RPBE//rev-vdW-DF2 run on Al(N(CH3)2)2(EtCp) adsorbed on Al-terminated Ni2Al3(10-11) (remark: the same calculation in rev-vdW-DF2 missed its lab check on binding energies; an adsorbate's ring lies on the surface, and has nearly left its metal) finished: harmonic-oscillator adsorption free energy at 10 Pa, 200 °C = 0.55 eV, harmonic-oscillator adsorption free energy at 10 Pa, 300 °C = 0.92 eV, harmonic-oscillator adsorption free energy at 10 Pa, 400 °C = 1.29 eV